| compound | space group | system | theory | remark | highest-frequency Γ mode without LO–TO splitting [1/cm] |
|---|---|---|---|---|---|
| Cu4ZnAl | C2/m | +1.5% biaxial strain in the (100) plane, other dimensions held | r²SCAN | doubtful: it relaxed to a cell whose proportions differ from the given one's by over 8%; without LO-TO splitting | 289 |
| alpha-ZnP2 | - | -0.75% uniaxial deformation along [001] | PBEsol | without LO-TO splitting | 476 |
| Cd2GeSiAs4 | I-4 | 6 GPa | r²SCAN | without LO-TO splitting | 416 |
| Rb2BeO2 | I4/mmm | - | PBEsol | without LO-TO splitting | 1431 |
| MgTa2O6 | P42/mnm | - | r²SCAN | without LO-TO splitting | 891 |
| In2S2Se | Immm | on the lattice of Sc2S2Se | rev-vdW-DF2 | without LO-TO splitting | 387 |
| α-PbO | P4/nmm | - | rVV10 | without LO-TO splitting | 386 |
| CaCdOS | P63mc | on the lattice of CaCdOSe | MACE-MPA-0+D3(BJ) (machine-learned potential) | without LO-TO splitting | 504 |
| Ba10CaLa | I4/mmm | under biaxial strain of +2% in the (100) plane | r²SCAN | without LO-TO splitting | 109 |
| ScGa2 | Cmcm | - | HSE06 | without LO-TO splitting | 276 |
| La2Rh2Ag | P2/m | +2.4% biaxial strain in the (001) plane | PET-MAD-S 1.6 (machine-learned potential) | without LO-TO splitting | 168 |
| L10 CoPt | - | - | r²SCAN | without LO-TO splitting | 208 |